Relaxed structures from a DFT study of these cases:
- bulk wurtzite AlN; stress-free
- bulk tetragonal MoSi2; stress-free
- a shorted capacitor of wurtzite AlN (0001) between MoSi2(110) electrodes; 8 cation planes thick, tetragonal MoSi2 strained to fit the film, abrupt single-domain model

They can include metastable forms, forms that only their symmetry keeps from distorting, and reference structures, such as a clean host or a free molecule. Many lattices were held, and may come from another functional. Learned potentials proposed many of the starting structures, and made any amorphous part.

A periodic stack of film and electrode (72 Al, 20 Mo, 71 N and 40 Si atoms), relaxed in r2SCAN+rVV10 with its third lattice vector free:
203
Lattice="9.302 0 0 -4.651 8.0558 0 3.1562 0.9159 31.764" pbc="T T T"
Al 6.242 0.03 0.002
Al 3.094 0.067 0.085
Al 0.051 5.326 0.088
Al -3.042 5.396 0.131
N 1.63 2.731 1.799
N 3.165 5.421 1.833
N 4.704 8.103 1.842
N 4.725 2.718 1.858
N 7.821 2.706 1.855
N 1.594 8.081 1.892
N 0.066 5.39 1.953
N 6.25 5.397 1.97
N -1.498 8.1 1.951
Al 3.165 3.622 2.428
Al 4.71 0.939 2.488
Al 7.809 0.925 2.455
Al 1.594 0.957 2.454
Al 0.077 3.584 2.459
Al 6.275 3.588 2.484
Al -1.484 6.302 2.509
Al 1.62 6.294 2.483
Al 4.693 6.323 2.476
N 3.165 3.619 4.339
N 1.603 0.94 4.358
N 4.716 0.935 4.376
N 7.812 0.927 4.357
N 0.067 3.601 4.361
N 6.269 3.605 4.374
N -1.487 6.301 4.392
N 1.62 6.299 4.373
N 4.706 6.309 4.369
Al 0.067 5.397 4.95
Al 6.259 5.404 4.95
Al -1.494 8.098 4.949
Al 1.619 2.723 4.953
Al 4.711 2.724 4.954
Al 7.82 2.712 4.957
Al 3.165 5.403 4.958
Al 1.615 8.091 4.957
Al 4.711 8.098 4.956
N 1.618 2.724 6.849
N 4.712 2.724 6.848
N 0.065 5.403 6.848
N 6.262 5.406 6.847
N -1.49 8.096 6.846
N 7.817 2.719 6.851
N 3.165 5.404 6.853
N 1.614 8.092 6.851
N 4.715 8.094 6.851
Al 1.615 0.933 7.438
Al 4.713 0.933 7.434
Al 7.814 0.93 7.44
Al 0.065 3.616 7.438
Al 3.166 3.616 7.443
Al 6.265 3.616 7.435
Al -1.487 6.303 7.428
Al 1.612 6.301 7.437
Al 4.717 6.303 7.437
N 1.616 0.933 9.334
N 4.715 0.933 9.329
N 7.815 0.932 9.335
N 0.064 3.618 9.334
N 3.167 3.616 9.338
N 6.266 3.617 9.33
N -1.485 6.304 9.327
N 1.613 6.304 9.334
N 4.717 6.303 9.334
Al 1.613 2.722 9.922
Al 4.719 2.719 9.924
Al 7.815 2.723 9.921
Al 0.061 5.409 9.92
Al 3.164 5.409 9.915
Al 6.27 5.407 9.918
Al -1.483 8.093 9.923
Al 1.611 8.096 9.922
Al 4.715 8.095 9.919
N 1.612 2.724 11.818
N 4.721 2.719 11.821
N 7.813 2.725 11.815
N 0.061 5.411 11.818
N 3.164 5.411 11.811
N 6.271 5.406 11.815
N -1.481 8.094 11.821
N 1.609 8.098 11.819
N 4.713 8.096 11.816
Al 1.617 0.93 12.404
Al 4.714 0.933 12.434
Al 7.811 0.937 12.408
Al 0.058 3.619 12.404
Al 3.169 3.617 12.387
Al 6.267 3.618 12.419
Al -1.487 6.307 12.42
Al 1.612 6.309 12.394
Al 4.72 6.302 12.385
N 1.615 0.929 14.294
N 4.714 0.935 14.342
N 7.809 0.937 14.301
N 0.055 3.621 14.298
N 3.171 3.621 14.281
N 6.265 3.62 14.317
N -1.491 6.309 14.32
N 1.614 6.31 14.295
N 4.721 6.298 14.282
Al 3.167 5.41 14.83
Al 1.618 2.726 14.858
Al 4.711 2.737 14.926
Al 7.812 2.722 14.909
Al 0.066 5.413 14.893
Al 6.263 5.41 14.912
Al -1.497 8.097 14.936
Al 1.623 8.092 14.927
Al 4.71 8.09 14.868
N 1.63 2.739 16.72
N 4.691 8.044 16.743
N 7.816 2.72 16.82
N 4.699 2.768 16.823
N 0.085 5.414 16.773
N 6.223 5.416 16.816
N -1.512 8.099 16.844
N 1.65 8.07 16.83
Al 7.866 0.926 17.448
Al 1.555 0.959 17.426
Al 0.093 3.61 17.372
Al 4.62 6.271 17.404
Al 4.714 0.935 17.463
Al 3.121 3.619 17.484
Al 6.277 3.629 17.465
Al -1.479 6.289 17.455
Al 1.618 6.279 17.498
Si 0.473 3.857 19.833
Mo 2.869 5.249 19.776
Si 2.822 2.443 19.857
Si 5.181 3.822 19.94
Si 0.416 6.604 19.861
Si 5.184 6.61 19.942
Si -1.81 7.87 19.9
Si 2.819 7.909 19.928
Mo 9.789 1.169 19.968
Si 7.429 2.553 19.968
Mo 7.446 5.209 20.018
Mo 5.151 1.18 20.081
Si 3.981 1.855 22.136
Si 8.633 1.854 22.118
Mo 1.66 3.214 22.078
Si 8.637 4.544 22.096
Si 3.955 4.557 22.085
Si 1.675 5.873 22.061
Si 6.307 5.87 22.138
Mo 3.978 7.212 22.139
Si 6.297 8.565 22.112
Mo 6.3 3.202 22.189
Mo -0.662 7.209 22.163
Si 1.671 8.553 22.165
Mo 9.794 1.192 24.339
Si 2.798 2.548 24.349
Mo 2.804 5.218 24.342
Mo 7.476 5.2 24.349
Mo 5.147 1.164 24.375
Si 7.48 2.509 24.374
Si 5.132 3.844 24.362
Si 9.791 3.876 24.359
Si 0.49 6.549 24.417
Si 5.122 6.587 24.368
Si 2.833 7.893 24.431
Si 7.491 7.864 24.372
Mo 1.667 3.213 26.513
Mo 6.299 3.179 26.512
Si 6.259 5.689 26.475
Si 6.344 8.751 26.472
Si 4.041 1.802 26.588
Si 3.902 4.596 26.57
Mo -0.728 7.221 26.585
Mo 4.039 7.216 26.579
Si 8.649 1.881 26.718
Si 8.611 4.5 26.733
Si 1.659 5.915 26.737
Si 1.656 8.52 26.736
Si 6.321 7.219 28.203
Si 2.893 2.585 28.644
Si 5.038 3.765 28.574
Mo 5.114 1.267 28.845
Mo 10.039 1.342 28.792
Mo 7.197 5.031 28.828
Mo 2.878 5.117 28.853
Si 7.611 1.513 29.423
Si 9.657 4.915 29.423
Si 4.213 7.235 29.444
Si 8.456 7.194 29.437
Si 1.641 7.198 29.608
N 6.419 4.579 31.045
N 4.784 1.831 31.126
N 10.879 1.802 31.092
N 3.209 4.546 31.129
N 7.81 1.836 31.207
N 9.467 4.549 31.202
N 4.705 7.181 31.193
N 7.926 7.243 31.179
N 1.668 7.216 31.408
Al 4.81 3.658 31.587
Al 3.193 1.011 31.665
Al 1.709 3.583 31.686
Al 7.872 3.654 31.718
Al 6.33 6.32 31.676
